First-principles data

Calculations on Zn4S3Te in R3m (uniaxial strain ε = -1.5% along [0001]) with r²SCAN yield a volume of 21.5 Å³ per atom.